First-principles data

With HSE06 on r2SCAN geometries, we obtain for heavily cadmium-doped germanium (Fd-3m, 3.12% of sites substituted, 1.4×10²¹ cm⁻³) (periodic dopants in charge state q = 0, undoped lattice parameters from r2SCAN, w/o SOC, CB edge taken as Ec(L)) (remark: not checked against measurements) an impurity scattering potential for holes (rms matrix element times cell volume) at q = 0.78 Å⁻¹ and 0.40 eV from the valence band edge of 220 eV Å³.
With HSE06 on r2SCAN geometries, we obtain for heavily beryllium-doped germanium (Fd-3m, 3.12% of sites substituted, 1.4×10²¹ cm⁻³) (periodic dopants in charge state q = 0, undoped lattice parameters from r2SCAN, w/o SOC, CB edge taken as Ec(L)) (remark: not checked against measurements) an impurity scattering potential for holes (rms matrix element times cell volume) at q = 0.78 Å⁻¹ and 0.40 eV from the valence band edge of 88 eV Å³.
With HSE06 on r2SCAN geometries, we obtain for InP (F-43m) with Hg on 3.12% of the In sites (6.1×10²⁰ cm⁻³) (periodic array of neutral dopants, at the undoped r2SCAN+rVV10 lattice, no spin-orbit coupling) (remark: not checked against measurements) an impurity scattering potential for holes (rms matrix element times cell volume) at q = 0.53 Å⁻¹ and 0.23 eV from the valence band edge of 83 eV Å³.
With r²SCAN, we obtain for the F-43m SiGe host with beryllium incorporated at 1.56% of the germanium lattice positions (3.7×10²⁰ cm⁻³) (ordered-alloy model without spin-orbit coupling, periodic arrangement of neutral dopant atoms, undoped bulk r2SCAN cell dimensions) (remark: not checked against measurements) an impurity scattering potential for holes (rms matrix element times cell volume) at q = 0.49 Å⁻¹ and 0.26 eV from the valence band edge of 70 eV Å³.